r²SCAN+rVV10 predicts that the etch step (*O)SiF3 + CF3(g) → *O• + SiF3(CF3)(g) (CF3• breaking the last Si-O back bond, from the Si side; once the site has reacted with 2 HF) on a-SiO$_{2}$ with an areal fluorine density of 4.1×10¹⁴ cm⁻² (initial bond lengths at one Si site: Si–F 1.56, 1.57, 1.57 Å, Si–O 1.60 Å, cell area 1.45 nm²) (remark: this method missed its lab check on barriers; a lower path may exist; one patch of a glass that a learned potential made; one site of one small amorphous model; semilocal DFT tends to lower or remove radicals' barriers; the surface is metastable, as it has a lower form) has an activation barrier relative to the adsorbed state of 3.10 eV and an energy of the transition state relative to the isolated reactants of 2.83 eV.
rev-vdW-DF2//r²SCAN+rVV10 predicts that the etch step (*N)2(*NH)SiCl + HCl(g) + H2O(g) → (*N)2SiCl2···*NH2 + H2O(g) (HCl adding across the Si-N back bond (to *NH), with H2O as the proton's relay) on (0001)-oriented β-Si$_{3}$N$_{4}$ capped with Cl and NH at respective areal densities of 6.0 and 6.0 per nm² (A$_{cell}$ = 1.50 nm²) (remark: r2SCAN+rVV10 missed its lab check on barriers; a higher saddle may lie on the way; a lower path may exist) has an activation barrier relative to the adsorbed reactants of 1.97 eV, an E(TS) − E(separated reactants) of 1.41 eV, a reverse activation energy from an intermediate of 0.45 eV and a ΔE$_{overall}$ (maximum of later-state minus earlier-state energy, incl. desorption) of 2.21 eV.